Calculations on Rh7Cd (Fm-3m) with GFN1-xTB (tight binding) (remark: without LO-TO splitting) yield a highest phonon wavenumber at q = 0 (without LO–TO splitting) of 205 1/cm.
With DFT-PBEsol, we obtain for rhombohedral CdHg<sub>3</sub>S<sub>4</sub> (R3m) (uniaxial [1-100] strain of +2.4%) a cell volume per atom of 25 Å³/atom.
Calculations on orthorhombic CuF<sub>6</sub>Sr<sub>2</sub> (Cmce) (uniaxial [100] strain of +0.5%) with DFT-PBEsol yield a total magnetic moment per atom of 0.1 Bohr magnetons per atom.
With optB88-vdW, we obtain for rhombohedral AsF<sub>6</sub>Tl (R-3) (remark: doubtful: it includes the strain energy of another functional's geometry) a formation enthalpy of -1.9 eV per atom.
With DFT-r2SCAN, we obtain for orthorhombic AuCu<sub>2</sub>Ni<sub>3</sub>Sn<sub>2</sub> (Amm2) (uniaxial [001] strain of +3%) a cell volume per atom of 14 Å³/atom.
With SevenNet-0 (machine-learned potential), we obtain for rhombohedral CMgMn<sub>2</sub> (R3m) a frequency of the lowest Γ-point optical mode (negative values denote imaginary frequencies) of 144.3 1/cm.
With DFT-PBEsol, we obtain for tetragonal CaFeGe<sub>2</sub>Rh (I-4m2) a formation enthalpy of -0.6 eV per atom.
Calculations on monoclinic HfS<sub>6</sub>SnTa (Cm) with rev-vdW-DF2 yield an avg. NN distance at the Ta site (6 neighbors) of 2.481 Å.